DFT results

We ran r2SCAN on HSE06 geometries on the Zn_Ga–Zn_Ga complex in zinc-blende gallium(III) phosphide (F-43m) (charge -1, spin 1/2, about C2v symmetry, nucleus: P with 4 Ga at 2.35 to 2.37 Å, 3.84 Å from the atom with the most spin, mean of 4 alike) (remark: probably depends on the cell's size; the isotropic part lacks core polarization) and found that its isotropic ³¹P hyperfine coupling a is 9.05 MHz and its axial ³¹P hyperfine coupling b (A∥ = a + 2b) is 7.44 MHz.